Computed values

orthorhombic Ba₂Cd₃AgGe₄ (C222)
functional: DFT (r2SCAN)
remark: doubtful
density of states within about 0.2 eV of the Fermi level: 0.187 states/eV per atom

tetragonal VMoN (P4/nmm)
functional: hybrid DFT (HSE06)
remark: without LO-TO splitting
highest zone-center phonon: 652 cm⁻¹

LuZrTaO6 (P42nm)
functional: SevenNet-l3i5 (machine-learned potential)
formation energy: -3.27 eV per atom

orthorhombic Cu₂SiTe₃ (Imm2)
functional: OFR2
calculated band gap: 0.00 eV